Simulation summary

When Mo(111) with an adlayer of Al atoms (simulation cell of 1.2 nm² in the surface plane) is calculated with rev-vdW-DF2 (remark: not checked against measurements; at best metastable in rev-vdW-DF2), the mean energy of formation per adsorbate from Al(s) at 17.5 per nm² is -0.76 eV.
We ran RPBE//rev-vdW-DF2 on an adsorbed CH3O layer on Si-terminated h-MoSi2(10-11) (simulation cell of 1.07 nm² in the surface plane) (remark: not checked against measurements; the surface itself rearranges; may be far too high, as forms that rebuild the surface were set aside) and found that its adlayer energy of formation normalized per adsorbate, 11.2 adsorbates per nm², reference gases CH4, H2O and H2 is 1.31 eV, its adlayer energy of formation normalized per adsorbate, 12.2 adsorbates per nm², reference gases CH4, H2O and H2 is 1.47 eV and its adlayer energy of formation normalized per adsorbate, 14.1 adsorbates per nm², reference gases CH4, H2O and H2 is 1.77 eV.
When Si-terminated IrSi(011) bearing a NH2 adlayer (axes b < a < c) (simulation cell of 1.57 nm² in the surface plane) is calculated with r2SCAN+rVV10//rev-vdW-DF2 (remark: not checked against measurements; the surface itself rearranges; may be far too high, as forms that rebuild the surface were set aside), the ΔE_f per adsorbate at 14.6 nm^-2 vs. NH3(g) and H2(g), mean is -0.09 eV.
When I/Al3Ta(110) adlayer system with atomic I on the Al termination (simulation cell of 1.4 nm² in the surface plane) is calculated with optB88-vdW//rev-vdW-DF2 (remark: not checked against measurements; at best metastable in rev-vdW-DF2), the adlayer formation energy per adsorbate at 7.2/nm², with gas-phase I2 as the reference state is -1.34 eV.